Computed values

SrCp2 adsorbed on α-cristobalite SiO2(101) with 4.9 single silanols per nm², non-dissociative adsorption, θ = 0.61 nm⁻² / rev-vdW-DF2//r²SCAN+rVV10 (remark: the same calculation in r2SCAN+rVV10 missed its lab check) / adsorption energy (negative if bound) -1.49 eV
underdense amorphous InGaZnO4 of density 5.53 g/cm³, O atom (bonded to 1 In and 2 Zn; 3.50 Å from the defect) at an O vacancy holding one H (charge +1; as H on metal; the missing O was bonded to 1 Ga and 3 Zn; nearest metals Ga at 1.9 Å, Zn at 2.1 Å, Zn at 2.7 Å, Zn at 3.3 Å and Zn at 3.4 Å) / DFT-r2SCAN (remark: such values missed their lab check; a learned potential made the glass) / NQCC C_Q for ¹⁷O 3.56 MHz / electric-field-gradient (EFG) asymmetry η 0.46